Calculated properties

Crystal; Symmetry; System; Theory; Remark; Result
a-InGaZnO4 (cooling rate 3 K/ps); -; O atom (neighbours Zn at 2.03 Å (which has 5 O), In at 2.11 Å (5 O), In at 2.19 Å (6 O), Zn at 2.21 Å (5 O)), defect-free, quenched sample 5; r2SCAN ΔSCF; "not checked against measurements; a learned potential made the glass"; ΔBE(O 1s) relative to the O mean in the defect-free film -0.82 eV
zinc-blende AlAs; F-43m; C on Al's site, neutral, 1 unpaired electron, 1e20 defects/cm³; r2SCAN + T-matrix and Boltzmann transport; "this method missed its lab check; leaves out scattering by the defect's spin or reorientation; the change in the bonds probably reaches beyond the atoms calculated"; "mean inverse phonon lifetime at 0.5 THz from the defect mass difference alone 0.00062 ns⁻¹; mean inverse phonon lifetime at 1 THz from the defect mass difference alone 0.011 ns⁻¹; mean inverse phonon lifetime at 1.5 THz from the defect mass difference alone 0.062 ns⁻¹; mean inverse phonon lifetime at 2 THz from the defect mass difference alone 0.26 ns⁻¹; mean inverse phonon lifetime at 3 THz from the defect mass difference alone 2.6 ns⁻¹; mean inverse phonon lifetime at 4 THz from the defect mass difference alone 3.7 ns⁻¹"
bare (010) surface plane of NiSi (Pnma indexing, shortest cell edge along b); -; "reaction [C4H9S]* + HfCl4 → Cl* + [C4H9S]HfCl3* at a full inhibitor layer of butanethiol (bound by BuSH → C4H9S* + H*; 4.4 per nm²), 1.13 nm² cell"; r2SCAN+rVV10; "not checked against measurements; other bonds change too; the slab has a lower form"; "ΔE_rxn (separated reactants → adsorbed products) -0.90 eV; reaction energy from the separated reactants to the separated products 1.32 eV"
monoclinic ZrO2; P21/c; interstitial W, with the pure elements as reservoirs; DFT-HSE06; "a lower state may be missing; an unsure finite-size correction; a hybrid suits this metal reservoir poorly; not checked against measurements"; formation energy E_f of the defect with charge +6 for a Fermi level at the top of the valence band -10.30 eV
hydroxylated monoclinic HfO2(-111), with 2.3 terminal OH and 2.3 bridging OH per nm²; -; "band of the Hf-O stretch of OH bonded to two Hf (mixed with the skeletal bend at Hf bonded to three Cl and three O; one mode per cell) at the reacting site after the step O-H* + HfCl4 → O-HfCl3* + HCl, 1.3 nm² cell"; r2SCAN+rVV10; "such values missed their lab check in r2SCAN+rVV10; the product may have lower forms; less sure, as it couples to atoms that were held"; "harmonic frequency 437 cm^-1; harmonic wavenumber with deuterium substituted for hydrogen 424 cm^-1"
ZnMe2 adsorbed on hydroxylated wurtzite ZnO(0001), with 5.6 bridging OH per nm²; -; coverage 0.92 per nm², reacted: split into ZnCH3 (on O) and CH3 (on Zn), 1 Zn-C bond opened; HSE06-D3//r2SCAN+rVV10; "not checked against measurements; the slab has an unscreened polarization field; other products may be lower"; energy change on reactive adsorption of the gas-phase molecule (negative if exothermic) -1.79 eV
gaseous Ru(MeCp)(NH2); -; name: amido(methylcyclopentadienyl)ruthenium; binary-encounter-Bethe (BEB) theory on Hartree-Fock orbitals with an ωB97M-V threshold; "not checked against measurements; Hartree-Fock's electronic state may differ from DFT's"; "Maxwell-averaged electron ionisation rate coefficient ⟨σv⟩ at Te = 2 eV 1.2e-15 m³/s; Maxwell-averaged electron ionisation rate coefficient ⟨σv⟩ at Te = 3 eV 7.1e-15 m³/s; Maxwell-averaged electron ionisation rate coefficient ⟨σv⟩ at Te = 5 eV 3.6e-14 m³/s; Maxwell-averaged electron ionisation rate coefficient ⟨σv⟩ at Te = 10 eV 1.6e-13 m³/s"
HfF4 (100); -; ligand transfer F* + Hacac → acac* + HF, which hands acac to a top Hf atom (originally bonded to 6 F), 1.52 nm² cell; r2SCAN+rVV10; -; d(O–Hf) of the new bond in the product 2.10 angstrom
methylated amorphous SiO2 with 2.8 Si-CH3/nm² and 1.4 OH/nm² (model of SiOCH); -; reaction OH* + PhSH → SPh* + H2O (PhSH = benzenethiol), 1.45 nm² cell; ωB97M-V//r2SCAN+rVV10; "r2SCAN+rVV10 missed its lab check on barriers; one patch of a glass that a learned potential made; the slab may have a lower form"; "reaction barrier from the adsorbed state 1.97 eV; ΔE‡ relative to the separated reactants 1.09 eV"
gaseous Si(OH)2; -; name: dihydroxosilicon; binary-encounter-Bethe (BEB) theory on Hartree-Fock orbitals with an ωB97M-V threshold; not checked against measurements; "total ionization cross section at an incident electron energy of 10 eV 0.0443 Å²; total ionization cross section at an incident electron energy of 12 eV 0.404 Å²; total ionization cross section at an incident electron energy of 15 eV 0.931 Å²; total ionization cross section at an incident electron energy of 20 eV 2.18 Å²; total ionization cross section at an incident electron energy of 30 eV 4.17 Å²; total ionization cross section at an incident electron energy of 50 eV 5.86 Å²"
rupture of the Si–N linkage upon NH2O⁻ attack on Si(NH2)3–NH2 (a molecular model of silicon nitride) in aqueous media; -; 3 further explicit waters, etchant at 1 mol/L, associative path; ωB97M-V/SMD//B3LYP-D4; "this method missed its lab check; ωB97M-V's Si-N barriers are far below those from measured etch rates"; "contribution of the gas-phase electronic energy to Δ‡G at T = 25 °C -41.0 kJ/mol; implicit-solvent correction to the activation free energy at 25 °C 30.8 kJ/mol; ΔZPE‡ at 25 °C 10.5 kJ/mol; thermal enthalpy contribution to the Gibbs free energy of activation at 25 °C -1.1 kJ/mol; contribution of the entropy of activation to ΔG‡ at 25 °C (−TΔS‡) 52.7 kJ/mol"
aqueous-phase scission of the gallium–phosphorus bond in Ga(OH)2(H2O)-PH2 (a molecular model for GaP) by the OH⁻ ion; -; no further explicit waters, etchant at 1 mol/L, an alternative to the lowest path found, hydrolysis; r2SCAN-D4/SMD//B3LYP-D4; "this method missed its lab check; the metal has fewer neighbors than in many solids, so may react far more easily than its film; the metal may hold too few waters; with so few waters the separated reactants lie too high, so the etchant seems too reactive; ωB97M-V's barriers on metals are below measured ones"; activation free energy at 25 °C (largest rise from the reactants or any earlier minimum) 111.9 kJ/mol
α-Al2O3; R-3c, no. 167; F_O defect, charge +1, no free-carrier scattering, 1e20 defects/cm³, averaged over directions; HSE06 (partly with r2SCAN force constants) + T-matrix and Boltzmann transport; the same calculation in r2SCAN missed its lab check on dopants that give free carriers; lattice thermal conductivity at room temperature with defect scattering from the mass difference only 37.3 W/(m·K)
SiClCH3(ads) → SiCH3(ads) + Cl(ads) on the Ru(0001) surface; -; -; rev-vdW-DF2; -; "length of the breaking Si-Cl bond in the transition state 2.50 angstrom; ν_imag of the transition state (magnitude, slab frozen) 80 cm^-1; total net Bader charge of the adsorbed species in the TS geometry 0.18 e; zero-point energy correction to the forward activation energy -0.01 eV"
surface step CH2C(O)CCHCHC* + O* → CHC(O)CCHCHC* + OH* on the (211) face of rhodium; -; -; rev-vdW-DF2; not checked against measurements; energy change of the surface reaction, each species adsorbed on its own -0.11 eV
SiCl3(ads) → SiCl2(ads) + Cl(ads) on the Mo(110) surface; -; -; rev-vdW-DF2; "this method missed its lab check; the saddle is mainly another motion than the bond's breaking"; intrinsic activation energy of the surface step, from the adsorbed reactant 0.01 eV